* a shorted capacitor of polar (Pca21) Hf0.5Zr0.5O2 (001) between Mo(110) electrodes, 8 cation planes thick, ordered alloy, bcc Mo strained to fit the film, abrupt single-domain model, polarization counted from cubic fluorite, with Sc in place of all the outermost cations and 1/2 O removed for each outermost cation at its top interface, polarized away from the top interface: HSE06 band edges on the r2SCAN+rVV10 line-up (remark: this method missed its lab check) conduction-band offset from the electrode Fermi level (P away from the interface) 2.96 eV, electron barrier height for polarization directed toward the interface 1.92 eV, φ$_{Bp}$ at the interface where P points from the electrode into the film 2.78 eV, p-type SBH (polarization into the interface) 3.82 eV
* bare Ru(0001), band of the W-F stretch of F bonded to Ru and W (the higher in wavenumber of 2 such; one mode per cell) at the reacting site after the step WF6 → WF5* + F*, 1.0 nm² cell: r2SCAN+rVV10 (remark: not checked against measurements; the product may have lower forms) infrared band strength per cell for out-of-plane polarisation 0.1 km/mol
* amorphous Ga-Zn-O with Ga:Zn = 1:5, Zn atom (bonded to 4 O at 1.88 to 2.05 Å), defect-free, quenched sample 6: r2SCAN meta-GGA (remark: such values missed their lab check; a learned potential made the glass) ⁶⁷Zn quadrupole coupling constant (C_Q) 20.8 MHz, η$_{Q}$ 0.80
* Ta [Im-3m], S trapped at a vacancy, vacancies in equilibrium, under 1 bar of S2, if no compound forms: r2SCAN meta-GGA (remark: not checked against measurements; beyond the dilute limit, so only a formal value) log10 of the sulfur solubility (atoms per host atom) at 100 °C 3.1, log10 of the sulfur solubility (atoms per host atom) at 400 °C 0.1, log10 of the sulfur solubility (atoms per host atom) at 800 °C -1.2
* boron nitride [F-43m, #216], recoiling B atom, bonded to 4 N, 184-atom cell at 0 K, kicked along [-1 0.15 0.55], 46° from pointing at a bonded neighbour, on a line that passes 0.7 Å from the N atom 2.9 Å ahead: r2SCAN molecular dynamics maximum excursion d$_{max}$ of the primary knock-on atom (PKA) following a recoil of 35.7 eV 2.11 angstrom, maximum excursion d$_{max}$ of the primary knock-on atom (PKA) following a recoil of 42.8 eV 2.19 angstrom, maximum excursion d$_{max}$ of the primary knock-on atom (PKA) following a recoil of 51.4 eV 2.27 angstrom, maximum excursion d$_{max}$ of the primary knock-on atom (PKA) following a recoil of 61.6 eV 2.36 angstrom, maximum excursion d$_{max}$ of the primary knock-on atom (PKA) following a recoil of 74 eV 2.69 angstrom, maximum excursion d$_{max}$ of the primary knock-on atom (PKA) following a recoil of 88.7 eV 3.33 angstrom
* first-order saddle point along the gas-phase silylation pathway from SnCl$_{2}$ + SiH$_{2}$Cl$_{2}$ to Sn(SiHCl$_{2}$)Cl + HCl, singlet path: ωB97X-D3(BJ) H···Cl separation in the nascent bond 1.52 angstrom, Mayer's bond order for the nascent hydrogen-chlorine bond 0.48
* clean (110) surface of niobium, etch step CHF3(g) → CHF (on 4 Nb) + 2 F (each on 3 Nb) (CHF3 breaking its C-F bond), 1.23 nm² cell: rev-vdW-DF2//r2SCAN+rVV10 (remark: not checked against measurements) energy barrier from the adsorbed state 0.62 eV, transition-state energy relative to the separated reactants 0.50 eV, activation energy of the reverse reaction 5.26 eV, overall energy barrier (largest energy rise from any state to any later state) 0.62 eV
* niobium trialuminide [I4/mmm, #139], D022 structure, in shear on (110) along [1-10], other stresses relaxed: RPBE shear stress (true) at 1.4% applied shear strain 1.03 GPa, shear stress (true) at 3.5% applied shear strain 2.57 GPa, shear stress (true) at 7% applied shear strain 5.08 GPa, shear stress (true) at 10.5% applied shear strain 7.39 GPa, shear stress (true) at 14% applied shear strain 9.29 GPa, shear stress (true) at 17.5% applied shear strain 10.6 GPa
* β-Si$_{3}$N$_{4}$(0001) terminated with 6.0 NH$_{2}$ and 6.0 NH groups per nm², reaction N-H* + BMe3 → N-BMe2* + CH4 (first ligand exchange), 1.50 nm² cell: RPBE//r2SCAN+rVV10 (remark: r2SCAN+rVV10 missed its lab check on barriers) reaction barrier with respect to the adsorbed initial state 1.44 eV, transition-state energy relative to the separated reactants 1.58 eV, reverse barrier height measured from the adsorbed product state 2.42 eV, overall E$_{a}$ (max. rise from any state to a later state, incl. desorption) 1.58 eV
* bare AlN(10-10), ordered monolayer of the amine C6H7N (R-NH2 → RNH2*, R = phenyl), 3.24 molecules per nm², 1 per cell: BEEF-vdW on rev-vdW-DF2 geometries (remark: not checked against measurements; protons moved, so the layer isn't quite the equation's product) monolayer formation energy per molecule from the uncoated substrate and the vapor (negative values favorable) -2.73 eV
* the reaction SiCl4* → SiCl3* + Cl* on Si-terminated IrSi(011) (axes b < a < c) precovered with 7.6 Si per nm², 1.57 nm² cell: harmonic transition-state theory on optB88-vdW//rev-vdW-DF2 (remark: the same calculation in rev-vdW-DF2 missed its lab check on clean surfaces' barriers; the saddle is mainly another motion than the bond's breaking; may be too fast, as any rise to the separated fragments isn't counted) 200 °C forward rate constant, log10(k/s⁻¹) 7.4, 300 °C forward rate constant, log10(k/s⁻¹) 8.2, 400 °C forward rate constant, log10(k/s⁻¹) 8.8, base-10 logarithm of the reactive sticking coefficient at 300 °C -3.2
* an extra Ti atom in amorphous Al2O3, charge +3, Fermi level at mid-gap, mean over cells' lowest sites: r2SCAN+rVV10 on r2SCAN geometries (remark: not checked against measurements; a learned potential made the glass) formation energy in the Ti-rich limit (bulk Ti reference) -1.70 eV, E$_{sol}$ vs. isolated Ti atom -6.58 eV
* otherwise bare GaN(10-10) surface with one Si in the nearest same-type top site not bonded to the site, reaction H* + H* → H2(g) (recombinative desorption) at two bonded surface atoms (Ga-H and N-H), 1.32 nm² cell: transition-state theory on HSE06-D3(BJ)//r2SCAN+rVV10 (remark: r2SCAN+rVV10 missed its lab check on barriers) log k (base 10, s⁻¹), 700 °C 0.9, log k (base 10, s⁻¹), 900 °C 3.1, log k (base 10, s⁻¹), 1100 °C 4.6
* added scandium atom in sp²-hybridized amorphous BN, charge +1, Fermi level at mid-gap, mean over cells' lowest sites: HSE06 on r2SCAN geometries (remark: not checked against measurements; the glass is a bond-switching model; the guest binds to a flaw of the glass in some cells; an electronic state is unsure; the glass settled further in some cells) E$_{sol}$ vs. isolated Sc atom -7.25 eV
* bare Pt(111) substrate, ordered monolayer of the phosphonic acid C12H11O3P (R-PO(OH)2 → RPO3H* + ½ H2, R = biphenyl-4-yl), 4.28 molecules per nm², 2 per cell: rev-vdW-DF2 (remark: not checked against measurements) monolayer formation energy per molecule from the uncoated substrate and the vapor (negative values favorable) -1.47 eV, reaction energy per unit area relative to the uncoated surface and gas-phase molecules (negative = favorable) -6.3 eV/nm², bare-substrate work function 5.99 eV
* reaction AlH2(hfac)* → AlH(hfac)* + H* on Cu(111), hfac: hexafluoroacetylacetonate: harmonic transition-state theory on optB88-vdW//rev-vdW-DF2 (remark: the same calculation in rev-vdW-DF2 missed its lab check on barriers; a bond is so stretched that an adsorbate may be little more than its pieces; the saddle is mainly another motion than the bond's breaking) 200 °C forward rate constant, log10(k/s⁻¹) 12.8, 300 °C forward rate constant, log10(k/s⁻¹) 12.9, 400 °C forward rate constant, log10(k/s⁻¹) 12.9
* anatase TiO2 [I41/amd], N on O's site next to N on O's site, charge +4, C2 symmetry, local vibrational mode: the only one, mainly a stretch of N-N: RPBE at r2SCAN's lattice (remark: its lab check passed, but had no case like this) harmonic wavenumber 2252 cm⁻¹
* hydroxylated α-cristobalite SiO$_{2}$(101) (single silanols, 4.9 OH/nm²), band of the bend of OH bonded to Si (mixed with the Si-O stretch of OH bonded to Si; motion of the slab's own bonds; the higher in wavenumber of 2 such; 4 modes per cell), 1.6 nm² cell: rev-vdW-DF2 (remark: such values missed their lab check in r2SCAN+rVV10) harmonic band position averaged over modes with intensities as weights 978 cm⁻¹
* magnesium oxide [Fm-3m, #225], Sc atom occupying a Mg lattice site paired with a B atom occupying a Mg lattice site, charge +2, Cs symmetry, local vibrational mode: the 2nd highest of 4: PBEsol at r2SCAN's lattice (remark: its lab check passed, but had no case like this) harmonic wavenumber 1133 cm⁻¹
* SiO2 on Si(001) (model 3), Si dangling bond (backed by three Si, a centre of the Pb family) with B in place of the Si (charge 0; 1.2 Å into the Si from the interface; nearest its centre are B at 0.0 Å, Si at 2.0 Å and Si at 2.0 Å) in a stack: PBEsol on HSE06 geometries (remark: atoms' shifts narrowly missed their lab check; one small model of the interface) initial-state Si 2p core-level shift (CLS) in binding energy due to the defect for a single atom at 2.0 Å from its centre (lower in value of 2 inequivalent sites there) -0.08 eV, defect-induced initial-state Si 2p binding-energy shift averaged over 2 atoms 2.0 Å from the defect center (higher-valued of 2 site types at that distance) 0.00 eV, defect-induced O 1s BE shift in the initial-state approximation (one atom, 3.0 Å from the defect center) -0.06 eV, defect-induced O 1s BE shift in the initial-state approximation (one atom, 3.3 Å from the defect center) -0.02 eV, mean initial-state Si 2p core-level shift (CLS) in binding energy due to the defect for 3 atoms at 3.4 Å from its centre 0.03 eV, mean initial-state Si 2p core-level shift (CLS) in binding energy due to the defect for 2 atoms at 3.7 Å from its centre 0.00 eV
* reaction SiH$_{3}$CH$_{3}$* → SiH$_{2}$CH$_{3}$* + H* on Ni-terminated δ-Ni$_{2}$Si(100) (axes b < a < c) precovered with 5.7 CO per nm², 1.05 nm² cell: optB88-vdW//rev-vdW-DF2 (remark: not checked against measurements; the layer rearranges into a higher form than its reference, and a lower one may exist) reaction energy E$_{rxn}$, non-interacting separate adsorbates 0.07 eV
* gaseous AlH(OEt), name: ethoxohydridoaluminium: G0W0@ωB97X-D3(BJ)//ωB97X-D3(BJ) (remark: not checked against measurements) E$_{B}$ of occupied level 7 (numbered from the HOMO, degenerate levels grouped) 13.8 eV, E$_{B}$ of occupied level 8 (numbered from the HOMO, degenerate levels grouped) 14.5 eV, E$_{B}$ of occupied level 9 (numbered from the HOMO, degenerate levels grouped) 16.1 eV, E$_{B}$ of occupied level 10 (numbered from the HOMO, degenerate levels grouped) 16.6 eV, E$_{B}$ of occupied level 11 (numbered from the HOMO, degenerate levels grouped) 16.7 eV, E$_{B}$ of occupied level 12 (numbered from the HOMO, degenerate levels grouped) 20.5 eV
* palladium monosilicide [Pnma, #62], free-standing 0.86 nm thick (010) film, 5 atomic layers, 300 K, current along [001]: PBEsol + non-self-consistent spin-orbit coupling on rescaled r2SCAN geometries (remark: not checked against measurements) ballistic Landauer conductance per width 3.77 G₀/nm, ballistic conductance per unit area 0.340 ×10¹⁵ S/m², ratio of ballistic conductance per cross-sectional area to that of the bulk 0.737, conductivity ratio σ/σ$_{bulk}$ assuming equal, constant relaxation times 0.369
* bare Ni(111), ordered monolayer of C6H6O (R-OH → RO* + ½ H2, R = phenyl), 3.21 molecules per nm², 1 per cell: rev-vdW-DF2 (remark: this kind of calculation missed its lab check; such changes were mostly too negative) work-function modification Δϕ due to the coating -1.48 eV
* A-lanthana, Zr atom occupying a La lattice site paired with a N atom occupying an O lattice site, in its lowest form at each charge: HSE06 hybrid DFT (remark: its two charges lie on unlike sites or axes; not checked against measurements) Fermi level above E$_{V}$ at which the stable charge state changes between 0 and -2, for a hydrostatic volume change of -1.5% 4.953 eV, Fermi level above E$_{V}$ at which the stable charge state changes between 0 and -2, for a hydrostatic volume change of +1.5% 4.902 eV, defect level E(0/-2) − E$_{v}$, (001) biaxial strain of -2% 4.993 eV, ε(0/-2) − E$_{VBM}$ for the lowest-energy orientation under [100] uniaxial stress at -1% strain 4.889 eV, ε(0/-2) − E$_{VBM}$ for the lowest-energy orientation under [100] uniaxial stress at +1% strain 4.869 eV
* hydroxylated monoclinic ZrO2(-111), with 4.5 bridging OH per nm², N atom (bonded to 2 H and N; donating an H bond to O) of intact adsorbed N2H4, coverage 0.75 per nm²: r2SCAN on r2SCAN+rVV10 geometries Bader atomic charge q(N) in the electronic ground state -0.84 e, Bader charge of N with the core hole (hole charge included) -0.91 e, adsorbate's uptake of Bader electrons in response to core ionisation (overstates the charge transfer) 0.15
* amorphous Ga-Zn-O with Ga:Zn = 1:1, O atom (bonded to 1 Ga and 2 Zn; 3.26 Å from the defect) at an O vacancy with one H 3.9 Å away (charge -1; as H on metal; the missing O was bonded to 3 Ga; the metals nearest to the vacant site are Ga at 1.3 Å, Ga at 1.5 Å, Zn at 1.8 Å, Zn at 3.2 Å and Zn at 3.3 Å): HSE06 on r2SCAN geometries (remark: such values missed their lab check; a learned potential made the glass; metals trap two of the electrons) C_Q(¹⁷O) 5.81 MHz
* adsorbate-free Al(111), O atom (in C12H10Co2O6; bonded to C; one of 4 alike) of reacted dicobalt hexacarbonyl tert-butylacetylene (rearranged), coverage 0.91 per nm²: r2SCAN+rVV10 (remark: other products may be lower) d(O–C) 1.15 angstrom, height h above the top non-H atom of the adsorbate-free slab 3.8 angstrom
* amorphous In-Ga-Zn oxide (In:Ga:Zn = 10:1:1), O atom (bonded to 2 In and 1 Zn; to 2 In, 1 Ga and 1 Zn without the defect; 2.52 Å from the defect) at interstitial H (charge +1; as a hydroxyl; nearest metals In at 2.8 Å, Zn at 2.8 Å, In at 2.9 Å, Ga at 3.4 Å and In at 3.7 Å): r2SCAN meta-GGA (remark: not checked against measurements; a learned potential made the glass; includes a lasting rearrangement of the glass; without the cell's charged background, about 0.2 eV higher per unit of positive charge; with the core hole its sign may differ) initial-state O 1s binding energy relative to the average for oxygen in the defect-free film -0.26 eV, initial-state O 1s core-level binding energy shift relative to the same atom in the defect-free structure -0.71 eV
* V_O+NH defect near the interface of orthorhombic-phase Hf$_{0.5}$Zr$_{0.5}$O$_{2}$(100) on amorphous Al$_{2}$O$_{3}$, 0.7 Å into the amorphous Al2O3 from interface 1: HSE06 hybrid DFT (remark: one site in one model; this method missed its lab check) Fermi energy, from the orthorhombic Hf$_{0.5}$Zr$_{0.5}$O$_{2}$ VBM, at which charge states +2 and +1 are equally stable 1.86 eV, Fermi energy, from the orthorhombic Hf$_{0.5}$Zr$_{0.5}$O$_{2}$ VBM, at which charge states +1 and 0 are equally stable 1.97 eV
* centrosymmetric orthorhombic (Pbcn) HfO$_{2}$ with Be dopants on 3.12% of the metal sites and dopant-compensating vacancies on 1.56% of the O sites, clamped to the polar phase's (001) plane at 0% biaxial strain, in its own lowest orientation, one quasi-random Hf31BeO63 cell: DFT (PBEsol) (remark: not checked against measurements) smallest pseudocubic lattice constant 5.033 angstrom, intermediate axis length of the pseudocubic unit cell 5.229 angstrom, maximum pseudocubic lattice parameter 5.584 angstrom
* AlSb (F-43m) with C on 3.12% of the Al sites (5.4×10²⁰ cm⁻³), periodic array of neutral dopants, at the undoped r2SCAN+rVV10 lattice, no spin-orbit coupling: HSE06 on r2SCAN geometries (remark: not checked against measurements) computed mean energy of the in-gap dopant band (minority spin, VBM = 0) 1.10 eV, computed bottom of the dopant-induced minority-spin band in the bandgap, referenced to the top of the valence band 0.72 eV, computed in-gap impurity band (IB) upper edge for minority spin (VBM = 0) 1.19 eV, in-gap impurity band (IB) occupancy for minority spin 0.0 %, fraction of the minority-spin in-gap impurity band localized on C 16 %, in-gap IB weight on the NN atoms of C (minority spin, ↓) 44 %